{"formula": "clean monoclinic HfO2(-111) surface", "case": "surface O atom (bonded to 2 Hf, and to Si of the adsorbate; level with the adsorbate-free surface's top heavy atom) beside intact adsorbed SiH4, coverage = 0.76/nm2", "xc": "r²SCAN+rVV10", "remark": "at best metastable, as a reacted form is lower", "shortest bond length O-Hf [Å]": 2.06, "longest bond length O-Hf [Å]": 2.19, "bond length O-Si (to the adsorbate) [Å]": 1.73}